Simulation summary

Compound, Case, Method, Remark, "N vib. freq. (fixed host, min. of 3 modes) [cm-1]", "N local vibrational mode (LVM) frequency, middle of three, host frozen [cm-1]", Frequency ν of the stiffest of the three localized N modes with the host held fixed [cm-1]
nitrogen atom adsorbed on the Al/Ru termination of RuAl(110), "1.3 N atoms/nm², most stable site", rev-vdW-DF2, -, 298, 537, 584
subsurface interstitial N under the Si/Ti-terminated Ti5Si3(0001) surface, "the most weakly bound atom of an adsorbed layer of 10.4 N atoms/nm² (5 per cell), with the others left on the surface, most stable site 2.15 to 4.3 Å deep", rev-vdW-DF2, "metastable, as a structure with one of the layer's atoms under the surface lies lower", 462, 477, 501